DFT results

We ran r2SCAN on tetragonal Ag2MgSiSe4 (space group I-42m, no. 121) (ε_[001] = -1.5%, uniaxial) and found that its strain energy per atom is 0.561 meV/atom and its tension-positive uniaxial stress is -0.474 GPa.
We ran PBEsol on CuAl2AsS2 (space group I-4m2) (on the lattice of CuGa2AsS2) and found that its computed VBM–CBM gap is 0.9 eV.
We ran LDA (VWN) on 1T-TaSe2 (space group P-3m1, no. 164) (ε_[11-20] = +1.6%, uniaxial) and found that its average DOS within approximately ±0.2 eV of the Fermi level is 0.560 states/eV per atom and its mean magnitude of the group velocity on the Fermi surface is 4.901 10⁵ m/s.
We ran PET-OMAD-S (machine-learned potential) on BeHg2Zn2Se5 (space group I-4m2) and found that its average volume per atom is 23 Å3/atom.
When monoclinic Ge2S3Te (space group Pm, no. 6) (at the lattice parameters of Hf2S3Te) is calculated with rVV10 (remark: without LO-TO splitting), the highest Γ-point phonon frequency is 295 1/cm.
We ran r2SCAN+rVV10 on hexagonal RhSrSb (space group P6_3/mmc, no. 194) and found that its average DOS within approximately ±0.2 eV of the Fermi level is 0.845 states/eV per atom.
When NiGa2S4 (space group I-4) is calculated with r2SCAN+rVV10 (remark: doubtful: it includes the strain energy of another functional's geometry), the ΔE_f is -0.7 eV per atom.
When SnGe2SiO8 (space group Cmmm) is calculated with r2SCAN, the lattice parameter a is 6.215 Å, the b is 6.332 Å, the lattice parameter c is 5.834 Å, the density is 6.077 g/cc and the mean nearest-neighbour distance is 1.855 Å.